Computed values

LiGaTi₂O₆ [Cm] | r2SCAN meta-GGA | shear modulus μ: 72 GPa | Young's modulus of elasticity: 190 GPa
Mg₂SeS [P4̄m2] | r2SCAN meta-GGA | shear modulus μ: 19 GPa | Young's modulus of elasticity: 52 GPa